First-principles data

beta-Si3N4 (0001) surface bearing 6.0 NH2 and 6.0 NH per nm², etch step (*N)2(*NH)Si(NH2) + SF4(g) → (*N)2(*NH)SiF + SF3(NH2)(g) (SF4 replacing NH2), 1.50 nm² cell / ωB97M-V//r²SCAN+rVV10 with a CCSD(T) cluster correction (remark: r2SCAN+rVV10 missed its lab check on barriers) / activation barrier (from the adsorbed state) 1.43 eV / transition-state energy (relative to the separated reactants) 1.04 eV / reverse barrier (from the adsorbed products) 3.24 eV
the gas-phase dissociative ionization e⁻ + HI → I + H⁺ + 2 e⁻ / B2GP-PLYP-D3(BJ)//ωB97X-D3(BJ) (remark: not checked against measurements) / thermochemical threshold energy at 0 K 16.44 eV